Relaxed structures from a DFT study of NH2NH adsorbed on Mo(110) precovered with 2.3 acac per nm²

They can include metastable forms and reference structures, such as a clean host or a free molecule. Learned potentials proposed many of the starting structures, and made any amorphous part.

A slab (C20H31Mo100N2O8), relaxed in rev-vdW-DF2 with the first 50 atoms held:
161
Lattice="13.6343 0 0 -4.5448 12.8545 0 0 0 25" pbc="T T F"
Mo 0 0 6
Mo 2.727 0 6
Mo 5.454 0 6
Mo 8.181 0 6
Mo 10.907 0 6
Mo -0.909 2.571 6
Mo 1.818 2.571 6
Mo 4.545 2.571 6
Mo 7.272 2.571 6
Mo 9.998 2.571 6
Mo -1.818 5.142 6
Mo 0.909 5.142 6
Mo 3.636 5.142 6
Mo 6.363 5.142 6
Mo 9.089 5.142 6
Mo -2.727 7.713 6
Mo 0 7.713 6
Mo 2.727 7.713 6
Mo 5.454 7.713 6
Mo 8.181 7.713 6
Mo -3.636 10.284 6
Mo -0.909 10.284 6
Mo 1.818 10.284 6
Mo 4.545 10.284 6
Mo 7.272 10.284 6
Mo 0.909 1.286 8.226
Mo 3.636 1.286 8.226
Mo 6.363 1.286 8.226
Mo 9.089 1.286 8.226
Mo 11.816 1.286 8.226
Mo 0 3.856 8.226
Mo 2.727 3.856 8.226
Mo 5.454 3.856 8.226
Mo 8.181 3.856 8.226
Mo 10.907 3.856 8.226
Mo -0.909 6.427 8.226
Mo 1.818 6.427 8.226
Mo 4.545 6.427 8.226
Mo 7.272 6.427 8.226
Mo 9.999 6.427 8.226
Mo -1.818 8.998 8.226
Mo 0.909 8.998 8.226
Mo 3.636 8.998 8.226
Mo 6.363 8.998 8.226
Mo 9.089 8.998 8.226
Mo -2.727 11.569 8.226
Mo 0 11.569 8.226
Mo 2.727 11.569 8.226
Mo 5.454 11.569 8.226
Mo 8.181 11.569 8.226
Mo 2.739 0.018 10.414
Mo 5.478 0.014 10.442
Mo 8.208 0.005 10.421
Mo 0.895 5.123 10.443
Mo 3.66 5.16 10.42
Mo 11.806 5.155 10.409
Mo 2.698 7.711 10.45
Mo 8.168 7.687 10.44
Mo 10.903 7.705 10.425
Mo 7.3 10.309 10.425
Mo 0.018 0.014 10.479
Mo 10.949 0.004 10.472
Mo 1.83 2.559 10.479
Mo 4.534 2.575 10.485
Mo 7.247 2.568 10.458
Mo 10.004 2.564 10.486
Mo 12.719 2.575 10.479
Mo 6.363 5.138 10.455
Mo 9.098 5.123 10.478
Mo -0.006 7.722 10.468
Mo 5.432 7.717 10.476
Mo -0.906 10.307 10.456
Mo 1.817 10.31 10.469
Mo 4.542 10.28 10.486
Mo 9.982 10.292 10.454
Mo 6.43 1.205 12.575
Mo 9.062 1.305 12.598
Mo -0.007 3.88 12.58
Mo 2.687 4.001 12.65
Mo -0.944 6.41 12.617
Mo 1.829 6.397 12.577
Mo 7.248 6.408 12.583
Mo 9.983 6.379 12.641
Mo -1.937 8.912 12.551
Mo 3.507 8.939 12.633
Mo 6.409 8.987 12.624
Mo 9.063 8.965 12.611
Mo -0.033 11.536 12.629
Mo 5.406 11.454 12.619
Mo -2.692 11.58 12.638
Mo 3.635 1.242 12.66
Mo 11.821 1.205 12.705
Mo 0.926 1.398 12.652
Mo 8.15 3.788 12.657
Mo 5.387 3.868 12.74
Mo 10.955 3.861 12.738
Mo 4.626 6.463 12.654
Mo 0.771 8.922 12.709
Mo 8.208 11.538 12.676
Mo 2.725 11.559 12.661
O 5.103 1.806 14.107
O 8.551 5.509 14.088
O 10.418 1.269 14.307
O 2.352 1.78 14.297
N 1.101 7.442 14.297
O 4.326 7.872 14.307
O -0.078 10.241 14.293
O 3.065 10.291 14.301
O 8.739 10.251 14.336
C 9.689 3.529 14.506
C -2.492 10.368 14.462
C 9.82 4.998 14.565
C 5.517 8.546 14.634
C 5.5 10.02 14.614
C 4.306 10.913 14.584
C -1.189 11.05 14.609
C -3.783 11.053 14.643
C 10.798 2.581 14.672
C 2.478 3.133 14.684
H 8.662 3.125 14.742
H -2.499 9.244 14.655
C 5.118 3.065 14.76
C 3.809 3.701 14.81
N -0.148 6.849 14.754
H 1.707 7.702 15.089
H 6.319 10.438 15.211
H 0.418 3.448 15.276
H 0.045 6.029 15.346
H -0.705 7.532 15.289
H 3.816 4.641 15.373
H 6.46 6.802 15.494
H 10.226 6.831 15.638
H 3.368 12.585 15.578
C 1.435 3.556 15.688
C 6.305 7.867 15.731
H 0.198 12.28 15.685
H 8.501 12.326 15.699
H 1.098 0.009 15.812
H 3.071 0 15.796
H 12.479 1.868 15.82
H 6.969 2.623 15.76
C 10.27 5.743 15.804
C 4.185 11.867 15.755
C -4.093 11.978 15.799
C -0.849 11.955 15.776
C 11.624 2.55 15.936
H 7.288 8.342 15.857
H 5.113 12.437 15.894
C 6.008 3.113 15.972
H 1.595 4.604 15.984
H 11.304 5.477 16.059
H 12.008 3.542 16.2
H 6.203 4.155 16.264
H 1.496 2.927 16.599
H 9.622 5.493 16.665
H 5.753 7.935 16.688
H 3.962 11.298 16.677
H -0.968 11.41 16.731
H 11.002 2.186 16.776
H 5.537 2.592 16.828
H -3.995 11.447 16.764

A slab (C20H31Mo100N2O8), relaxed in rev-vdW-DF2 with the first 50 atoms held:
161
Lattice="13.6343 0 0 -4.5448 12.8545 0 0 0 25" pbc="T T F"
Mo 0 0 6
Mo 2.727 0 6
Mo 5.454 0 6
Mo 8.181 0 6
Mo 10.907 0 6
Mo -0.909 2.571 6
Mo 1.818 2.571 6
Mo 4.545 2.571 6
Mo 7.272 2.571 6
Mo 9.998 2.571 6
Mo -1.818 5.142 6
Mo 0.909 5.142 6
Mo 3.636 5.142 6
Mo 6.363 5.142 6
Mo 9.089 5.142 6
Mo -2.727 7.713 6
Mo 0 7.713 6
Mo 2.727 7.713 6
Mo 5.454 7.713 6
Mo 8.181 7.713 6
Mo -3.636 10.284 6
Mo -0.909 10.284 6
Mo 1.818 10.284 6
Mo 4.545 10.284 6
Mo 7.272 10.284 6
Mo 0.909 1.286 8.226
Mo 3.636 1.286 8.226
Mo 6.363 1.286 8.226
Mo 9.089 1.286 8.226
Mo 11.816 1.286 8.226
Mo 0 3.856 8.226
Mo 2.727 3.856 8.226
Mo 5.454 3.856 8.226
Mo 8.181 3.856 8.226
Mo 10.907 3.856 8.226
Mo -0.909 6.427 8.226
Mo 1.818 6.427 8.226
Mo 4.545 6.427 8.226
Mo 7.272 6.427 8.226
Mo 9.999 6.427 8.226
Mo -1.818 8.998 8.226
Mo 0.909 8.998 8.226
Mo 3.636 8.998 8.226
Mo 6.363 8.998 8.226
Mo 9.089 8.998 8.226
Mo -2.727 11.569 8.226
Mo 0 11.569 8.226
Mo 2.727 11.569 8.226
Mo 5.454 11.569 8.226
Mo 8.181 11.569 8.226
Mo 2.735 0.01 10.419
Mo 5.47 0.014 10.443
Mo 8.196 0.005 10.435
Mo 0.899 5.123 10.443
Mo 6.369 5.146 10.443
Mo 3.662 5.157 10.415
Mo 11.805 5.16 10.406
Mo 2.712 7.699 10.431
Mo 8.176 7.697 10.444
Mo 10.904 7.711 10.429
Mo 1.82 10.31 10.448
Mo 7.293 10.315 10.424
Mo 0.011 0.023 10.469
Mo 10.94 0.008 10.466
Mo 1.834 2.559 10.482
Mo 4.536 2.572 10.497
Mo 7.245 2.565 10.461
Mo 10.001 2.565 10.488
Mo 12.716 2.578 10.473
Mo 9.095 5.124 10.476
Mo -0.008 7.725 10.476
Mo 5.437 7.72 10.474
Mo -0.911 10.299 10.466
Mo 4.54 10.28 10.482
Mo 9.987 10.289 10.471
Mo 6.383 1.178 12.609
Mo 9.045 1.309 12.604
Mo -0.004 3.883 12.576
Mo -0.938 6.419 12.621
Mo 1.852 6.373 12.57
Mo 7.258 6.418 12.576
Mo 9.997 6.402 12.643
Mo -1.939 8.937 12.634
Mo 0.882 8.903 12.635
Mo 3.512 8.949 12.638
Mo 6.407 8.99 12.616
Mo 9.066 8.978 12.612
Mo -0.061 11.489 12.622
Mo 5.395 11.466 12.624
Mo -2.752 11.607 12.646
Mo 3.629 1.212 12.654
Mo 11.805 1.218 12.7
Mo 0.91 1.405 12.651
Mo 8.15 3.788 12.653
Mo 5.399 3.871 12.7
Mo 10.957 3.876 12.726
Mo 2.708 3.981 12.661
Mo 4.63 6.458 12.653
Mo 2.675 11.543 12.653
Mo 8.175 11.562 12.673
O 8.548 5.52 14.084
O -0.418 9.934 14.1
O 5.084 1.548 14.219
O 10.419 1.289 14.311
O 2.351 1.758 14.283
N 1.152 7.445 14.273
O 4.343 7.883 14.297
O 3.103 10.323 14.307
O 8.601 10.297 14.334
C 9.697 3.548 14.5
C -2.666 10.381 14.462
C -1.318 10.977 14.532
C 9.821 5.018 14.559
C 5.535 8.553 14.634
C 5.522 10.021 14.634
C 4.351 10.929 14.599
C -3.925 11.115 14.622
C 10.805 2.602 14.665
C 5.182 2.884 14.691
C 2.543 3.099 14.681
H 8.671 3.141 14.735
N -0.118 6.911 14.738
H -2.718 9.278 14.725
C 3.909 3.604 14.755
H 1.767 7.697 15.06
H 6.361 10.43 15.208
H 3.975 4.534 15.33
H -0.648 7.63 15.252
H 0.527 3.445 15.378
H 0.044 6.102 15.353
H 6.476 6.792 15.465
H 10.212 6.85 15.638
H 0.268 11.98 15.599
H 3.439 12.627 15.572
H 7.021 2.443 15.721
C 1.563 3.554 15.735
C 6.323 7.854 15.718
C -0.792 11.717 15.74
H 8.442 12.477 15.685
H 1.083 0.008 15.822
H 12.512 1.911 15.787
C 10.269 5.762 15.799
H 7.307 8.325 15.85
C 4.235 11.889 15.763
C -4.188 12.039 15.787
C 11.654 2.586 15.913
C 6.086 2.994 15.896
H 5.175 12.436 15.918
H -1.343 12.656 15.885
H 1.744 4.608 15.992
H 11.309 5.508 16.046
H 6.332 4.046 16.107
H 12.038 3.584 16.157
H -0.887 11.094 16.649
H 1.673 2.946 16.656
H 9.63 5.501 16.662
H 5.773 7.907 16.677
H 3.984 11.33 16.684
H 9.489 11.481 16.742
H 11.051 2.227 16.77
H 5.599 2.561 16.791

A slab (C20H31Mo100N2O8), relaxed in rev-vdW-DF2 with the first 50 atoms held:
161
Lattice="13.6343 0 0 -4.5448 12.8545 0 0 0 25" pbc="T T F"
Mo 0 0 6
Mo 2.727 0 6
Mo 5.454 0 6
Mo 8.181 0 6
Mo 10.907 0 6
Mo -0.909 2.571 6
Mo 1.818 2.571 6
Mo 4.545 2.571 6
Mo 7.272 2.571 6
Mo 9.998 2.571 6
Mo -1.818 5.142 6
Mo 0.909 5.142 6
Mo 3.636 5.142 6
Mo 6.363 5.142 6
Mo 9.089 5.142 6
Mo -2.727 7.713 6
Mo 0 7.713 6
Mo 2.727 7.713 6
Mo 5.454 7.713 6
Mo 8.181 7.713 6
Mo -3.636 10.284 6
Mo -0.909 10.284 6
Mo 1.818 10.284 6
Mo 4.545 10.284 6
Mo 7.272 10.284 6
Mo 0.909 1.286 8.226
Mo 3.636 1.286 8.226
Mo 6.363 1.286 8.226
Mo 9.089 1.286 8.226
Mo 11.816 1.286 8.226
Mo 0 3.856 8.226
Mo 2.727 3.856 8.226
Mo 5.454 3.856 8.226
Mo 8.181 3.856 8.226
Mo 10.907 3.856 8.226
Mo -0.909 6.427 8.226
Mo 1.818 6.427 8.226
Mo 4.545 6.427 8.226
Mo 7.272 6.427 8.226
Mo 9.999 6.427 8.226
Mo -1.818 8.998 8.226
Mo 0.909 8.998 8.226
Mo 3.636 8.998 8.226
Mo 6.363 8.998 8.226
Mo 9.089 8.998 8.226
Mo -2.727 11.569 8.226
Mo 0 11.569 8.226
Mo 2.727 11.569 8.226
Mo 5.454 11.569 8.226
Mo 8.181 11.569 8.226
Mo 2.734 0.011 10.419
Mo 5.47 0.014 10.442
Mo 8.195 0.004 10.437
Mo 0.899 5.122 10.444
Mo 6.369 5.147 10.442
Mo 3.662 5.157 10.414
Mo 11.805 5.159 10.406
Mo 2.712 7.699 10.431
Mo 8.176 7.697 10.444
Mo 10.904 7.711 10.428
Mo 1.82 10.309 10.447
Mo 7.293 10.315 10.424
Mo 0.011 0.024 10.469
Mo 10.939 0.008 10.466
Mo 1.834 2.559 10.482
Mo 4.536 2.572 10.497
Mo 7.245 2.565 10.46
Mo 10.001 2.564 10.488
Mo 12.716 2.578 10.473
Mo 9.095 5.123 10.476
Mo -0.008 7.724 10.476
Mo 5.436 7.72 10.474
Mo -0.911 10.299 10.466
Mo 4.539 10.28 10.482
Mo 9.987 10.289 10.47
Mo 6.379 1.178 12.612
Mo 9.044 1.309 12.603
Mo -0.004 3.883 12.577
Mo -0.938 6.418 12.621
Mo 1.853 6.373 12.57
Mo 7.258 6.418 12.575
Mo 9.997 6.402 12.642
Mo -1.94 8.936 12.633
Mo 0.882 8.903 12.636
Mo 3.512 8.95 12.639
Mo 6.407 8.99 12.615
Mo 9.065 8.977 12.612
Mo -0.062 11.488 12.621
Mo 5.395 11.467 12.625
Mo -2.754 11.606 12.645
Mo 3.63 1.212 12.653
Mo 11.804 1.218 12.7
Mo 0.91 1.406 12.651
Mo 8.15 3.788 12.652
Mo 5.401 3.869 12.698
Mo 10.957 3.875 12.726
Mo 2.709 3.98 12.661
Mo 4.627 6.459 12.652
Mo 2.671 11.542 12.651
Mo 8.174 11.562 12.673
O 8.549 5.522 14.084
O -0.422 9.929 14.097
O 5.085 1.533 14.229
O 10.418 1.289 14.31
O 2.351 1.757 14.281
N 1.152 7.445 14.274
O 4.344 7.884 14.297
O 3.108 10.327 14.305
O 8.598 10.296 14.333
C 9.697 3.548 14.499
C -2.67 10.38 14.461
C -1.321 10.975 14.53
C 9.821 5.018 14.558
C 5.537 8.554 14.634
C 5.524 10.022 14.637
C 4.356 10.932 14.6
C -3.929 11.114 14.621
C 10.804 2.601 14.664
C 5.185 2.872 14.689
C 2.546 3.098 14.679
H 8.671 3.14 14.734
N -0.118 6.91 14.738
H -2.722 9.277 14.726
C 3.916 3.598 14.752
H 1.767 7.696 15.062
H 6.365 10.43 15.21
H 3.984 4.527 15.327
H -0.649 7.63 15.25
H 0.532 3.447 15.379
H 0.044 6.101 15.354
H 6.473 6.79 15.463
H 10.216 6.85 15.634
H 0.264 11.983 15.594
H 3.442 12.629 15.572
H 7.027 2.438 15.718
C 1.57 3.554 15.734
C 6.326 7.853 15.716
C -0.794 11.714 15.738
H 8.439 12.48 15.679
H 1.08 0.006 15.821
H 12.513 1.912 15.783
C 10.271 5.762 15.797
H 7.312 8.32 15.845
C 4.238 11.892 15.765
C -4.192 12.039 15.785
C 11.654 2.586 15.911
C 6.093 2.992 15.891
H 5.177 12.439 15.919
H -1.348 12.65 15.887
H 1.753 4.608 15.99
H 11.31 5.506 16.043
H 6.341 4.045 16.091
H 12.037 3.584 16.155
H -0.883 11.089 16.646
H 1.679 2.948 16.656
H 9.632 5.503 16.661
H 5.779 7.909 16.677
H 3.986 11.332 16.685
H 9.481 11.482 16.74
H 11.054 2.226 16.768
H 5.607 2.567 16.79
